{"compound": "alpha-Al2O3", "space_group": "#167", "system": "Bi dopant on an Al site, net spin 1 μB at charge -1 and 0 μB at charge -2", "method": "DD-r²SCAN", "mass-weighted lattice relaxation ΔQ between the -1 and -2 charge states [amu^½ Å]": 2.83, "maximum ionic displacement between the -1 and -2 charge states [Å]": 0.27}